When a (110) slab of FeCoPt2 (space group #47) (film thickness 4.3 Å) is calculated with PET-OMat-S (machine-learned potential), the surface energy is 1.64 J m⁻².

We ran HSE06 on a (100) slab of NbW4 (space group #12) (film thickness 6.5 Å) (remark: doubtful: it includes the strain energy of another functional's geometry) and found that its surface energy is 4.07 J m⁻².